{"compound": "the gas-phase reaction ZnMe(NEt2) → ZnMe + NEt2", "method": "ωB97M(2)//PBE0-D3(BJ)", "remark": "not checked against measurements", "bond dissociation enthalpy, ΔH_298 [kJ mol⁻¹]": 309.8}
{"compound": "the gas-phase dissociative ionization e⁻ + RhMe3 → RhMe2⁺ + CH3 + 2 e⁻", "method": "PBE0-D3(BJ)//ωB97X-D3(BJ)", "remark": "not checked against measurements; a ground state's spin is unsure", "thermochemical onset at 0 K [eV]": 10.28}
{"compound": "the gas-phase dissociation WH⁻ → W⁻ + H", "method": "ωB97M-V//ωB97X-D3(BJ)", "remark": "not checked against measurements; includes a large, rough spin-orbit shift", "E_diss at 0 K [eV]": 2.80}
{"compound": "tetragonal (P42/nmc) ZrO2 with Mg on 3.12% of the cation sites and compensating vacancies on 1.56% of the O sites", "system": "clamped to the polar phase's (111) plane at -1% biaxial strain, in its own lowest orientation, one quasi-random Zr31MgO63 cell", "method": "r²SCAN+rVV10", "remark": "this method missed its lab check", "energy relative to the polar orthorhombic Pca2_1 film [meV per formula unit]": 11.2}
{"compound": "C segregated to the Σ3 (111)[1-10] symmetric tilt GB in body-centred cubic W", "system": "interstitial solute, N/A = 5.75 nm⁻²", "method": "PBEsol with spin–orbit coupling + Landauer transport", "remark": "the same calculation in r2SCAN missed its lab check on pure metals' clean boundaries; the functionals differ widely on the added resistance; may not be converged", "ΔRA relative to the clean boundary [fΩ m²]": 0.73, "Sharvin-corrected specific resistance [fΩ m²]": 2.17, "mean electron reflection probability [%]": 63.2, "Landauer conductance divided by cross-sectional area [×10¹⁵ S/m²]": 0.2913}
{"compound": "gaseous InH2(OSiMe3)⁺", "system": "doublet, cation of: dihydrido(trimethylsiloxo)indium", "method": "ωB97X-D3(BJ)", "zero-point vibrational energy [eV]": 3.418}
{"compound": "α-cristobalite SiO2(101) surface with a single-silanol density of 4.9 nm⁻²", "system": "reaction O-SiH(NMe2)2* + O → O-Si(NMe2)2* + OH (hydrogen abstraction by a radical; following O-H* + SiH(NMe2)3 → O-SiH(NMe2)2* + HNMe2; the grafted Si is bonded to one O of the surface), 1.63 nm² simulation cell", "method": "ωB97M-V//r²SCAN+rVV10", "remark": "not checked against measurements; other bonds change too", "overall reaction energy, from separated reactants to separated products [eV]": -0.69}
{"compound": "ordered Hf0.5Zr0.5O2", "space_group": "No. 7", "system": "H–H defect pair (H_{i}–H_{i}), polar o-phase, (001) planes stacked Hf/Zr/Hf/Zr, q = 0", "method": "r2SCAN", "remark": "such values missed their lab check, which had only other elements; the frozen core may make Hf's shifts 10 to 20% too large", "Hf 4f binding energy shift from the defect-free crystal in the initial-state approximation, for one atom 2.6 Å from the defect centre (lower value of 2 site types at this distance) [eV]": 0.08, "initial-state chemical shift of the hafnium 4f binding energy, referenced to the perfect lattice, for the atom with the higher value of 2 distinct kinds lying 2.6 Å from the centre of the defect [eV]": 0.17, "initial-state Hf 4f core-level binding energy shift relative to the pristine crystal for an atom 2.7 Å from the defect center [eV]": 0.15, "initial-state Hf 4f core-level binding energy shift relative to the pristine crystal for an atom 2.8 Å from the defect center [eV]": 0.06}